First-principles data

Q: What does HSE06 give for In3AlAs2Sb2 (Cmm2)?
A: The lowest optical phonon frequency at Γ (imaginary shown as negative) is 47.63 1/cm.

Q: What does r²SCAN give for Ga4AlAs3Sb2 (R3m) (-2.4% biaxial strain in the (10-10) plane)?
A: The energy difference ΔE with respect to the unstrained lattice is 12.93 meV/atom and the ⟨σ_∥⟩ (tension positive) is -3.459 GPa.

Q: What does GFN1-xTB (tight binding) give for Cu2CdCl4 (P-42m, No. 111)?
A: The cell volume per atom is 23.9 Å3/atom.

Q: What does HISS give for Ge2W (I4/mmm, No. 139)?
A: The cell volume per atom is 14.7 Å3/atom.

Q: What does r²SCAN give for full-Heusler MnCo2Al (+2.4% equibiaxial strain in (111), other strain components zero)?
A: The theoretical electronic band gap is 0.00 eV.

Task: estimate the HSE06 result for Sn3O4 (P21/c) (+1% uniaxial strain along [001]).
Answer: theoretical E_g (direct) 2.770 eV

Task: estimate the BLYP result for Al2Hf2O7 (C2/m, No. 12).
Answer: orientationally averaged effective hole mass (harmonic average) 1.702 m₀

Task: estimate the PBEsol result for TaCr2Mn (F-43m, No. 216) (ε_biax = +1.2% in the (111) plane).
Answer: theoretical electronic band gap 0.00 eV